DFT results

- CsBaIrH6 in F-43m, Sn substituting for Ir, 1 in 8: r2SCAN M<sub>tot</sub> per cell 1 μB, maximum site-projected spin moment 0.023 μB
- F<sub>2</sub>NiS<sub>6</sub> in No. 12, substitutional O impurity at the F site, sublattice concentration 1/8: r2SCAN M<sub>tot</sub> per cell 1 μB, maximum site-projected spin moment 0.539 μB
- CuCNS in P63mc, Ni substituting for Cu, 1 in 8: PBEsol+U M<sub>tot</sub> per cell 1 μB, maximum site-projected spin moment 0.873 μB
- ordered Sr<sub>0.75</sub>Ca<sub>0.25</sub>S in No. 123, substitutional N impurity at the S site (next to 6 Sr), sublattice concentration 1/16: r2SCAN+D4 M<sub>tot</sub> per cell 1 μB, maximum site-projected spin moment 0.869 μB
- magnesium nitride in No. 194, substitutional C impurity at the N site (5-fold site), sublattice concentration 1/28: PBEsol+SOC M<sub>tot</sub> per cell 1.003 μB, maximum site-projected spin moment 0.311 μB, maximum magnitude of the site-projected orbital moment 0.003 μB
- sodium tetrafluoroaluminate in No. 11, substitutional Zn impurity at the Al site, sublattice concentration 1/4: PBEsol M<sub>tot</sub> per cell 1 μB, maximum site-projected spin moment 0.212 μB
- chalcopyrite BCuSe<sub>2</sub> in No. 122, substitutional Pd impurity at the Cu site, Pd doping level: 10%: r2SCAN M<sub>tot</sub> per cell 1 μB, maximum site-projected spin moment 0.424 μB
- Fe-Pd compound FePd<sub>8</sub> in No. 139, neutral O in an interstitial position, 27-atom supercell: HSE06 (remark: doubtful) M<sub>tot</sub> per cell 20.49 μB